Simulation summary

Formula  Space group  System  Method  Result
orthorhombic Y2W3O12  -  V_O, Wyckoff 8d, x = 0.24, y = 0.18, z = 0.48  r2SCAN with HSE06 band edges  transition level above valence band (+2/0) 3.59 eV; transition level below conduction band (+2/0) 2.57 eV; transition level above valence band (0/-1) 5.88 eV; transition level below conduction band (0/-1) 0.28 eV
benitoite-type KMgP3O9  -  F_O, 12l site at (0.07, 0.41, 0.12)  r2SCAN with HSE06 band edges  emission width at 300 K (hole capture at charge -1) 0.91 eV
(100) primitive tetragonal YRh4B4 surface  -  top layer B, then half a layer of Rh and YRh2B2  r²SCAN  outer atoms move out from slab middle (B) -0.48 Å
Ba6Fe8S15  I4/m  (100) surface, ending in half a plane of Ba over 2 S, from the bulk band edges  HSE06  electron affinity 3.47 eV
(110) Ag2Cu2TeO6 surface  C2/m  top layer Cu, then 2 O  r²SCAN  moment within spheres of topmost atoms (Cu) 0.56 μB
(101) ScTaGe surface  P4/nmm  top layer Ge, then Ta  r²SCAN  work function 4.54 eV
(001) PtGe2Te2Se2 surface  C2/m  top layer Se, then GeTe, from the bulk band edges  HSE06  electron affinity 5.02 eV
(101) LaPd2Ge2 surface  I4/mmm  top layer half a layer of La, then Pd  r²SCAN  work function 3.15 eV